Calculated properties

Calculations on NbOCl2 (C2) with HSE yield a calculated least direct gap of 1.93 eV.

With HSE, we obtain for ThTeF2 (Cmcm) a calculated least direct gap of 2.88 eV.